Task: estimate the r²SCAN with semicore states result for a Zn atom (bonded to 4 O at 1.98 to 2.06 Å) in amorphous indium-zinc oxide (1:2 In:Zn) (defect-free, quenched sample 1) (remark: such values missed their lab check; a learned potential made the glass).
Answer: ⁶⁷Zn C_Q 20.1 MHz